With DFT (r2SCAN), we obtain for Sc3PdGa (Cmcm) a ρλ figure of merit along the worst transport axis of 101 ×10⁻¹⁶ Ω m².

Calculations on the Nb-Pd-Pt compound Nb4Pd4Pt3 (C2/m) with DFT (r2SCAN) yield a ρλ figure of merit along the worst transport axis of 47.8 ×10⁻¹⁶ Ω m².

Calculations on HfNi2Pt (P4/mmm) with DFT (r2SCAN) yield a ρλ figure of merit along the worst transport axis of 78.0 ×10⁻¹⁶ Ω m².

With DFT (r2SCAN), we obtain for SrIr2SnSb (strontium iridium tin antimonide) (P4/nmm) a ρλ figure of merit along the worst transport axis of 44.3 ×10⁻¹⁶ Ω m².